DFT results

Within HSE06 on r2SCAN geometries, a Zn atom (bonded to 3 O and 1 H; to 4 O without the defect; 2.06 Å from the defect) at an O vacancy holding one H (charge +1; as H on metal; the missing O was bonded to 2 Ga and 1 Zn; nearest metals Ga at 1.8 Å, Zn at 2.1 Å, Ga at 2.7 Å, Ga at 3.6 Å and Ga at 3.6 Å) in amorphous Ga-Zn oxide (Ga:Zn = 2:1) (remark: such values missed their lab check; a learned potential made the glass) is found to have a ⁶⁷Zn quadrupole coupling constant (C_Q) of 39.9 MHz.

Within LAK on r2SCAN geometries, a Zn atom (bonded to 4 O; 2.51 Å from the defect) at interstitial H (charge -1; as a hydroxyl; nearest metals Zn at 2.4 Å, Zn at 2.5 Å, Zn at 2.5 Å, Zn at 2.8 Å and Zn at 3.1 Å) in amorphous oxide of Ga and Zn in the atomic ratio 1:5 (remark: such values missed their lab check; a learned potential made the glass; it may ionize in a larger cell; metals trap two of the electrons, and in HSE06 such forms are almost never as stable as charge +1) is found to have a ⁶⁷Zn quadrupole coupling constant (C_Q) of -19.6 MHz.

Within HSE06 on r2SCAN geometries, a Zn atom (bonded to 4 O; 3.90 Å from the defect) at an O vacancy with two H 4.1 and 4.2 Å away (charge 0; as two H on metals; the missing O was bonded to 4 In; the metals nearest to the vacant site are In at 2.3 Å, In at 2.6 Å, In at 2.6 Å, In at 2.8 Å and Zn at 3.0 Å) in amorphous oxide of In and Zn in the atomic ratio 1:2 (remark: such values missed their lab check; a learned potential made the glass) is found to have a ⁶⁷Zn quadrupole coupling constant (C_Q) of 14.7 MHz.

Within HSE06 on r2SCAN geometries, a Zn atom (bonded to 4 O; 3.90 Å from the defect) at an O vacancy holding one H (charge +1; as H on metal; the missing O was bonded to 4 Zn; nearest metals Zn at 1.9 Å, Zn at 2.0 Å, Zn at 2.1 Å, Zn at 2.1 Å and Zn at 3.5 Å) in amorphous In-Zn oxide (In:Zn = 1:5) (remark: such values missed their lab check; a learned potential made the glass) is found to have a ⁶⁷Zn quadrupole coupling constant (C_Q) of -24.9 MHz.